- trigonal SnSSe (space group P3m1), 2D sheet, 1L nanosheet: HSE06@PBE (remark: doubtful) IP 6.45 eV
- cubic PbTe (space group Fm-3m), (110) slab, t$_{film}$ = 4.5 Å: DFT-LDA surface energy γ 0.33 J/m2
- monoclinic Al$_{3}$GaAs$_{2}$Sb$_{2}$ (space group Pm): SCAN (remark: doubtful: it includes the strain energy of another functional's geometry) enthalpy of formation -0.33 eV atom⁻¹
- rhombohedral CdMgSSe (space group R3m), (11-20) slab, t$_{film}$ = 8.3 Å: r²SCAN electron affinity χ 3.70 eV
- tetragonal RhPb$_{2}$ (space group I4/mcm): GGA-PBEsol DOS near E$_{F}$ (about ±0.2 eV) 0.567 states/eV per atom
- rhombohedral Y$_{2}$Sc$_{2}$AlN$_{5}$ (space group R-3m), point defect $\mathrm{Sc_{Y}}^{×}$, supercell size: 30 atoms: GGA-PBEsol avg. 1NN radial relaxation around the defect (+ outward, − inward) -0.082 Å, maximum host-atom displacement Δr$_{max}$ 0.104 Å
- rutile MoO2 (space group P42/mnm), (001) surface, 6.7 Å film: WC work function φ 3.84 eV; vs experimental value: MoO2 (P21/c): work function = 5.9 eV (photoemission spectroscopy)
- beta-tin Si (space group I4$_{1}$/amd), (001) slab, t$_{film}$ = 16.5 Å: r²SCAN (remark: doubtful: it includes the strain energy of another functional's geometry) surface energy γ 0.99 J/m2; vs experimental value: Si (Fd-3m): surface energy = 1.24 J/m²
- orthorhombic LaAu (space group Cmcm), (010) slab, t$_{film}$ = 11.4 Å: revPBE calculated bandgap energy 0.00 eV
- tetragonal Na$_{2}$HgO$_{2}$ (space group I4/mmm), (100) slab, t$_{film}$ = 3.5 Å: MACE-MPA-0 (machine-learned potential) surface energy γ 0.34 J/m2
- InGa2PAs2 (space group Imm2), (100) surface, 4.1 Å film: HSE06@PBE electron affinity χ 3.33 eV
- In2AlAs3 (space group P3m1), neutral As-on-In antisite (site 2 of 2), 24-atom cell: HSE calculated largest energy gap near the Fermi level 0.299 eV, calculated energy gap between occupied and unoccupied states 0.299 eV
- Pb3ZrTi2O9 (space group Pmm2), N substituting for O (site 1 of 6), 5.56% N: GGA-PBE calculated largest energy gap near the Fermi level 2.110 eV, calculated energy gap between occupied and unoccupied states 0.000 eV
- Y2C, (11-20) film, about 7 Å thick, with La for the outermost Y: r²SCAN calculated bandgap energy 0.00 eV
- ScNbH2 (space group Pmmm), neutral H interstitial, 32-atom cell: GGA-PBE DOS near E$_{F}$ (about ±0.4 eV) 0.441 states/eV per atom
- C15 Laves phase BaPd2 (space group Fd-3m), Ag substituting for Pd, 1 in 16: SCAN (remark: doubtful: it includes the strain energy of another functional's geometry) substitutional energy 0.80 eV
- In2GaAlAs2N2 (space group Pm): MACE-MPA-0 (machine-learned potential) enthalpy of formation -0.23 eV atom⁻¹
- rhombohedral CuFe (space group R-3m), (11-20) slab, t$_{film}$ = 4.9 Å: GGA-PBEsol total magnetic moment per atom 1.38 μB per atom
- monoclinic TiZrO$_{4}$ (space group P2$_{1}$): DFT-LDA (remark: doubtful) conduction-band effective mass 1.78 m₀
- monoclinic Pb$_{4}$S$_{2}$SeTe (space group C2/m), (100) slab, t$_{film}$ = 14.1 Å: GGA-PBE (remark: doubtful: it includes the strain energy of another functional's geometry) surface energy γ 0.34 J/m2
- WTiO4 (space group Pmmm): GGA-PBE DOS near E$_{F}$ (about ±0.4 eV) 0.473 states/eV per atom
- monoclinic W$_{3}$Ge$_{2}$Si$_{4}$ (space group C2/m): DFT-LDA (remark: doubtful) DOS near E$_{F}$ (about ±0.2 eV) 0.123 states/eV per atom
- orthorhombic Ti$_{3}$CN$_{2}$ (space group Immm), (001) slab, t$_{film}$ = 18.0 Å: WC (remark: doubtful: it includes the strain energy of another functional's geometry) surface energy γ 3.02 J/m2
- monoclinic WTeMo$_{2}$O$_{12}$ (space group Cm): GGA-PBEsol D$_{calc}$ 5.225 g cm⁻³, mean nearest-neighbor separation 1.818 Å, unit cell dimension a 10.69 Å, length of lattice vector b 10.69 Å, lattice parameter c 3.866 Å, lattice angle β of the conventional cell 90.04 degrees